First-principles data

Task: estimate the PET-MAD-S 1.6 (machine-learned potential) result for Cd2 Cs2 Sn1 Te4 (C2/m).
Answer: isotropic shear modulus μ (Hill approximation) 11.41 GPa, Hill-averaged Young's modulus 28.46 GPa, Poisson's ratio ν$_{H}$ in the Hill approximation 0.248, longitudinal sound velocity v$_{l}$ (polycrystalline) 2.524 km s⁻¹, transverse acoustic velocity v$_{T}$ in polycrystalline form 1.462 km s⁻¹ and Debye characteristic temperature from elastic data 142.8 K

Q: What does MACE-MPA-0 (machine-learned potential) give for NiAuBi3 (P21/m)?
A: The isotropic shear modulus μ (Hill approximation) is 14.58 GPa, the Hill-averaged Young's modulus is 39.62 GPa, the Poisson's ratio ν$_{H}$ in the Hill approximation is 0.359, the longitudinal sound velocity v$_{l}$ (polycrystalline) is 2.408 km s⁻¹, the transverse acoustic velocity v$_{T}$ in polycrystalline form is 1.129 km s⁻¹ and the Debye characteristic temperature from elastic data is 128.3 K.

Task: estimate the MACE-MPA-0 (machine-learned potential) result for O6 Pd2 Ti1 (P$\bar{3}$1m).
Answer: isotropic shear modulus μ (Hill approximation) 83.02 GPa, Hill-averaged Young's modulus 217.6 GPa, c$_{11}$ 321.8 GPa, c$_{12}$ 151.7 GPa, c$_{13}$ 150.1 GPa and c$_{33}$ 214.3 GPa

Task: estimate the r2SCAN result for Al1 Ga1 In2 N4 (I$\bar{4}$).
Answer: isotropic shear modulus μ (Hill approximation) 84.05 GPa, Hill-averaged Young's modulus 216.4 GPa, c$_{11}$ 239.1 GPa, c$_{12}$ 136.7 GPa and c$_{13}$ 138.8 GPa

Task: estimate the PET-MAD-S 1.6 (machine-learned potential) result for Mo3 P1 (Pm$\bar{3}$n).
Answer: isotropic shear modulus μ (Hill approximation) 89.04 GPa, Hill-averaged Young's modulus 236.5 GPa, c$_{11}$ 425.1 GPa, c$_{12}$ 130.7 GPa, c$_{44}$ 62.81 GPa and Poisson's ratio ν$_{H}$ in the Hill approximation 0.328

Q: What does MACE-MPA-0 (machine-learned potential) give for Al3 Cu1 Lu2 (P3m1)?
A: The isotropic shear modulus μ (Hill approximation) is 55.04 GPa, the Hill-averaged Young's modulus is 134.8 GPa, the c$_{11}$ is 172.2 GPa, the c$_{12}$ is 48.23 GPa, the c$_{13}$ is 49.99 GPa and the c$_{33}$ is 109.7 GPa.

Q: What does PET-OMat-S (machine-learned potential) give for Br1 Cl1 H2 K4 (P2/m)?
A: The isotropic shear modulus μ (Hill approximation) is 7.89 GPa, the Hill-averaged Young's modulus is 19.68 GPa, the Poisson's ratio ν$_{H}$ in the Hill approximation is 0.247, the longitudinal sound velocity v$_{l}$ (polycrystalline) is 3.491 km s⁻¹, the transverse acoustic velocity v$_{T}$ in polycrystalline form is 2.022 km s⁻¹ and the Debye characteristic temperature from elastic data is 216.4 K.

Task: estimate the PET-OMAD-S (machine-learned potential) result for Cu1 In4 Ir1 (P4/mmm).
Answer: isotropic shear modulus μ (Hill approximation) 29.16 GPa, Hill-averaged Young's modulus 78.75 GPa, c$_{11}$ 127.0 GPa, c$_{12}$ 65.28 GPa, c$_{13}$ 67.87 GPa and c$_{33}$ 132.9 GPa

Task: estimate the r2SCAN result for Pb1 Sn2 Te3 (P$\bar{3}$m1).
Answer: isotropic shear modulus μ (Hill approximation) 29.24 GPa, Hill-averaged Young's modulus 71.65 GPa, c$_{11}$ 80.42 GPa, c$_{12}$ 17.62 GPa and c$_{13}$ 31.93 GPa

Task: estimate the PET-OMat-S (machine-learned potential) result for Bi1 Mn2 (P4/nmm) (remark: not the ground state).
Answer: isotropic shear modulus μ (Hill approximation) 25.07 GPa, Hill-averaged Young's modulus 65.20 GPa, c$_{11}$ 84.13 GPa, c$_{12}$ 59.02 GPa, c$_{13}$ 32.89 GPa and c$_{33}$ 78.06 GPa

Task: estimate the MACE-MPA-0 (machine-learned potential) result for Zr3AuN (Pm-3m).
Answer: isotropic shear modulus μ (Hill approximation) 58.08 GPa, Hill-averaged Young's modulus 153.2 GPa, c$_{11}$ 237.7 GPa, c$_{12}$ 93.08 GPa, c$_{44}$ 50.15 GPa and Poisson's ratio ν$_{H}$ in the Hill approximation 0.319

Q: What does MACE-MPA-0+D3(BJ) (machine-learned potential) give for Cs2 Ir1 Na1 O6 (Fm$\bar{3}$m)?
A: The isotropic shear modulus μ (Hill approximation) is 8.93 GPa, the Hill-averaged Young's modulus is 24.94 GPa, the c$_{11}$ is 46.32 GPa, the c$_{12}$ is 36.75 GPa, the c$_{44}$ is 13.56 GPa and the Poisson's ratio ν$_{H}$ in the Hill approximation is 0.396.

Task: estimate the PBEsol result for YIn6GaN8 (P3m1).
Answer: isotropic shear modulus μ (Hill approximation) 48.48 GPa, Hill-averaged Young's modulus 129.9 GPa, c$_{11}$ 210.4 GPa, c$_{12}$ 102.6 GPa and c$_{13}$ 91.67 GPa

Q: What does PET-OMat-S+D3(BJ) (machine-learned potential) give for Ag1 Ca1 Cl1 Te1 (R$\bar{3}$m)?
A: The isotropic shear modulus μ (Hill approximation) is 11.68 GPa, the Hill-averaged Young's modulus is 32.27 GPa, the c$_{11}$ is 66.09 GPa, the c$_{12}$ is 38.26 GPa, the c$_{13}$ is 36.80 GPa and the c$_{33}$ is 53.91 GPa.

Task: estimate the PET-OMat-S (machine-learned potential) result for HfZr2Pd (P4/mmm).
Answer: isotropic shear modulus μ (Hill approximation) 39.68 GPa, Hill-averaged Young's modulus 106.6 GPa, c$_{11}$ 167.7 GPa, c$_{12}$ 79.06 GPa, c$_{13}$ 101.7 GPa and c$_{33}$ 123.3 GPa

Task: estimate the PBEsol result for Br5 Cs1 Rb3 Tl1 (P1).
Answer: isotropic shear modulus μ (Hill approximation) 6.41 GPa, Hill-averaged Young's modulus 16.66 GPa, highest zone-center phonon frequency of the computed cell 105.2 cm⁻¹, excess enthalpy over a mechanical mixture of I4 Cs$_{4}$TlBr$_{5}$ and I4 Rb$_{4}$TlBr$_{5}$ 3.429 meV per atom, Poisson's ratio ν$_{H}$ in the Hill approximation 0.300 and longitudinal sound velocity v$_{l}$ (polycrystalline) 2.342 km s⁻¹